crystal	space group	functional	remark	magnetic moment [μB per atom]
pseudobrookite-type Ga2TiO5	-	DFT-HSE06	-	0.0
CaSb4Te7	P-3m1	DFT-r2SCAN	-	0.0
rhombohedral MgSb2Te4	R-3m, #166	r2SCAN+rVV10	-	0.0
cubic intermetallic Sc31TiAg32	Im-3m, #229	DFT-r2SCAN	the magnetic order is undecided	0.0
tetragonal tungsten nitride W2N	I4_1/amd, #141	r2SCAN+rVV10	-	0.0
NiGeSb	Pbca	r2SCAN+rVV10	-	0.0
Sr4IrZn3	Pmm2	DFT-r2SCAN	-	0.0
TiS	P-6m2	r2SCAN+rVV10	-	0.0
triclinic Tl7AgSn8P8S32	P1, #1	HSEsol	-	0.0
BiMn2O6	P-31m	DFT-HSE06	-	0.0
YScZn	P4/nmm	DFT-r2SCAN	-	0.1
TeSe2	R-3m	r2SCAN+rVV10	-	0.0
rhombohedral GeSbTe3	R3m, #160	r2SCAN+rVV10	-	0.0
monoclinic hafnium oxide Hf4O	P2/m, #10	r2SCAN+rVV10	-	0.0
cubic intermetallic ZrPtSn	F-43m, #216	DFT-r2SCAN	-	0.0
NbFeB3	Cmcm	DFT-r2SCAN	-	0.0